1. Sn4PtPd in P4/mmm, No. 123: LDA (remark: doubtful: it includes the strain energy of another functional's geometry) energy of mixing from PtSn2 and PdSn2 in the Fm-3m structure 4.123 meV/atom
2. Sn8PtPd3 in Pm-3m, No. 221: r2SCAN-L energy of mixing from PtSn2 and PdSn2 in the Fm-3m structure 3.044 meV/atom